DFT results

According to DFT-r2SCAN, an O atom (bonded to 2 In, 1 Ga and 1 Zn; 3.58 Å from the defect) at an O vacancy (charge 0; the missing O was bonded to 1 In, 1 Ga and 1 Zn; nearest metals In at 1.8 Å, Zn at 1.9 Å, Ga at 2.3 Å, In at 2.9 Å and In at 3.5 Å) in amorphous InGaZnO<sub>4</sub> (a-InGaZnO<sub>4</sub>) (remark: not checked against measurements; a learned potential made the glass; with the core hole its sign may differ) has an O 1s binding energy shift in the initial-state approximation, relative to the O mean in the pristine film of 0.12 eV and an initial-state chemical shift of the O 1s XPS binding energy from the same atom's defect-free value of -0.07 eV.
At the DFT-r2SCAN level, an O atom (bonded to 4 In; 2.93 Å from the defect) at interstitial H (charge -1; as a hydroxyl; nearest metals In at 2.6 Å, In at 2.7 Å, In at 2.7 Å, Zn at 2.9 Å and Zn at 3.1 Å) in amorphous In-Zn-O with In:Zn = 1:1 (remark: not checked against measurements; a learned potential made the glass; metals trap two of the electrons, and in HSE06 such forms are almost never as stable as charge +1; includes a lasting rearrangement of the glass; without the cell's charged background, about 0.2 eV higher per unit of positive charge; with the core hole its sign may differ) shows an O 1s binding energy shift in the initial-state approximation, relative to the O mean in the pristine film of -0.02 eV and an initial-state chemical shift of the O 1s XPS binding energy from the same atom's defect-free value of -0.26 eV.
At the DFT-r2SCAN level, an O atom (bonded to 3 In and 1 Ga; to 2 In and 1 Ga without the defect; 3.72 Å from the defect) at interstitial H (charge +1; as a hydroxyl; nearest metals In at 2.7 Å, In at 2.8 Å, In at 2.9 Å, In at 3.0 Å and In at 3.1 Å) in amorphous indium gallium zinc oxide with an atomic ratio of In:Ga:Zn = 4:1:1 (remark: not checked against measurements; a learned potential made the glass; includes a lasting rearrangement of the glass; without the cell's charged background, about 0.2 eV higher per unit of positive charge; with the core hole its sign may differ) shows an O 1s binding energy shift in the initial-state approximation, relative to the O mean in the pristine film of 0.45 eV and an initial-state chemical shift of the O 1s XPS binding energy from the same atom's defect-free value of 0.29 eV.
According to DFT-r2SCAN, an O atom (neighbours In at 2.12 Å (which has 5 O), In at 2.14 Å (5 O), In at 2.16 Å (6 O), In at 2.34 Å (7 O)) in amorphous In-Ga-O with In:Ga = 3:1 (defect-free, quenched sample 1) (remark: not checked against measurements; a learned potential made the glass) has an O 1s binding energy shift in the initial-state approximation, relative to the O mean in the pristine film of -0.09 eV.